Calculated properties

Calculations on LaZr2Ga2 (space group I4/mmm) with rVV10 (remark: doubtful: it includes the strain energy of another functional's geometry) yield a ΔH_f of -0.39 eV atom⁻¹.
With PET-OMat-S (machine-learned potential), we obtain for WNi (space group Pmma) a ΔH_f of 0.04 eV atom⁻¹.